Computed values

Q: What does HSE give for an N vacancy near the interface of SiO2 on Si3N4 (model 2) (2.2 Å into the amorphous Si3N4 from interface 2, at a site bonded to 3 Si) (remark: one site in one model; this method missed its lab check; includes rebonding)?
A: The ΔQ (+1/-1) is 14.9 amu^½ Å.

Q: What does rev-vdW-DF2 give for the band of the Ga-O stretch of O bonded to Ga and Si (mixed with the antisymmetric Si-O stretch of O bonded to Ga and Si; the higher in wavenumber of 2 such; one mode per cell) at the reacting site after the step O-H* + O-SiMe2(NMe2)* → (O)2SiMe2* + HNMe2 (earlier: SiMe2(NMe2)2 binds at O-H and loses NMe2 as HNMe2) on a-InGaZnO4 terminated by OH at an areal density of 6.9 nm⁻² (1.2 nm² supercell) (remark: one small patch, and a learned potential made the glass; the product may have lower forms)?
A: The mean internuclear distance r of the bonds taking part in the stretch is 1.802 Å.

Task: estimate the PBEsol on r2SCAN geometries result for Pd_i diffusion in titanium aluminum carbide (Ti2AlC) in P6_3/mmc, #194 (remark: not checked against measurements).
Answer: migration energy in the (001) plane 0.47 eV, upper-bound activation energy for migration in three dimensions 7.39 eV and highest saddle-point energy along the Pd diffusion path relative to bulk Pd 0.29 eV

Task: estimate the HSE06-D3(BJ) result for the band of the N-H stretch of hydrogen-bonded NH bonded to three Al (one mode per cell) at the reacting site after the step O-H* + HfCl4 → O-HfCl3* + HCl on (OH + H)/AlN(10-10) at full coverage (one OH atop each surface Al, one H atop each surface N) (0.9 nm² supercell) (remark: the product may have lower forms).
Answer: mean internuclear distance r of the bonds taking part in the stretch 1.028 Å

Q: What does LAK + Landauer transport give for Sn guest atoms at the symmetric (11-24)[1-100] tilt boundary of hcp Ru (on Ru sites, solute coverage 3.1 atoms/nm²) (remark: the same calculation in r2SCAN missed its lab check on pure metals' clean boundaries; may not be converged)?
A: The solute-induced increase in specific grain boundary resistance is 0.026 fΩ m², the areal resistance is 0.775 fΩ m², the average reflection probability R is 57.8 % and the area-normalized Landauer conductance is 0.7458 ×10¹⁵ S/m².

Task: estimate the r2SCAN on HSE06 geometries result for Ta_Al in α-Al2O3 (charge -1, spin 3/2, about C3 symmetry, nucleus: Al with 6 O at 1.79 to 2.01 Å, 3.24 Å from the atom with the most spin, mean of 3 alike) (remark: the isotropic part lacks core polarization).
Answer: a_iso(²⁷Al) 4.70 MHz and b(²⁷Al) = (A∥ − A_iso)/2 0.45 MHz

Task: estimate the rev-vdW-DF2 result for R-type (parallel) bilayer GaSe with the stacking sequence AbbA BccB (2 GPa pressure applied perpendicular to the layers, first letter is the lowest site, anion sites in capitals) (remark: not checked against measurements).
Answer: ΔV (top vacuum − bottom vacuum) -40.7 mV, interlayer shear mode frequency in the rigid-layer approximation 19.6 cm-1, rigid-layer compressional mode frequency 36.4 cm-1 and change in average atomic-site electrostatic potential from the bottom layer to the top layer -42.2 mV

Task: estimate the ωB97M-V/SMD//B3LYP-D4 with no outer waters result for aqueous-phase [Co(C4H5NO4)(H2O)3] (octahedral, quartet, ligand bound by 1 amine N and 2 carboxyl O; ligand, in any protonation state: L-aspartate).
Answer: Wiberg bond index (WBI) for Co–O(carboxyl) 0.19, WBI(Co–N_amine) 0.21, lowest Co–OH2 Wiberg bond index 0.13 and largest Wiberg index between cobalt and any aqua ligand 0.14

Task: estimate the rev-vdW-DF2 result for the band of the antisymmetric Si-C stretch of CH3 bonded to Si (mixed with the rock of CH3 bonded to Si; 2 modes per cell) at the reacting site after the step O-H* + SiMe3(NMe2) → O-SiMe3* + HNMe2 on hydroxylated monoclinic HfO2(001), with 7.6 bridging OH per nm² (1.1 nm² cell) (remark: such values missed their lab check in r2SCAN+rVV10; the product may have lower forms).
Answer: intensity-weighted ⟨ν̃_harm⟩ 664 cm-1

Q: What does GGA-PBEsol give for randomly placed Pd atoms on Al sites in Al in Fm-3m (12.0 per 100 lattice sites)?
A: The density ρ is 3.87 g/cm³ and the volumetric strain with respect to the ideal crystal with an equal number of sites (error bar of at least 0.5 percentage points) is -3.4 %.

Task: estimate the B3LYP-D4/C-PCM result for the intermediate in the aqueous cleavage of the Sn-O bond of Sn(CH3)2(OH)-OSn(OH)2CH3 (a cluster model of a tin-oxo resist) by F⁻ (3 further explicit waters, etchant at 1 mol/L, a path on which the metal first binds the new group; at this point: with the bond whole and a new group other than water on the metal).
Answer: internuclear distance of the scissile Sn–O bond to the leaving group 2.280 Å, new-bond length d(Sn–F) 2.112 Å and angle between the newly bound group and the leaving group at the reaction center 172 °

Q: What does rev-vdW-DF2 give for the band of the O-H stretch of weakly hydrogen-bonded OH bonded to Si (the lower in wavenumber of 2 such; 2 modes per cell) at the reacting site before the step O-H* + SiMe3(NMe2) → O-SiMe3* + HNMe2 on α-cristobalite SiO2(101) surface with 4.9 single silanol groups per nm² (1.6 nm² supercell) (remark: such values missed their lab check in r2SCAN+rVV10)?
A: The intensity-weighted ⟨ν̃_harm⟩ is 3539 cm-1.

Task: estimate the HISS result for Al_Ti in anatase TiO2 in I4_1/amd, #141 (μ_tot(q = 0) = 1 μB, μ_tot(q = -1) = 0 μB) (remark: the same atoms are lower as another defect; such values missed their lab check).
Answer: vertical optical emission energy, conduction band to defect, charge 0 before capture 1.34 eV

Q: What does HSE06 on r2SCAN geometries give for cleavage along the (0001) plane of zinc oxide (ZnO) in P6_3mc, #186 (w-structure, fracture between planes separated by 1.98 Å, exposing Zn on one side and O on the opposite side) (remark: not checked against measurements; may depend on the slab's thickness)?
A: The ideal work of separation to form two surfaces relaxed with (1×1) periodicity is 4.38 J m⁻².

Task: estimate the optB88-vdW//rev-vdW-DF2 result for the loss of one O atom from adsorbed O3 to the Ir(211) surface, leaving O2* and O*, at an oxygen precoverage of 9.1 atoms per nm² (1.09 nm² surface supercell) (remark: the same calculation in rev-vdW-DF2 missed its lab check on clean surfaces' barriers; the layer rearranges into a higher form than its reference, and a lower one may exist; an adsorbed state may be short-lived; it may split as it lands; the layer has a lower arrangement that the search missed; the search may have missed a lower arrangement of the layer; no saddle, as the path falls straight to the products).
Answer: barrier along the proposed path, relative to the adsorbed reactant 0.18 eV

Q: What does r²SCAN give for an O atom (bonded to 2 Ga and 1 Zn at 1.82 to 2.08 Å) in amorphous Ga-Zn oxide (Ga:Zn = 2:1) (defect-free, quenched sample 3) (remark: such values missed their lab check; a learned potential made the glass)?
A: The ¹⁷O NMR quadrupolar coupling parameter C_Q is 4.57 MHz and the electric-field-gradient (EFG) asymmetry η is 0.35.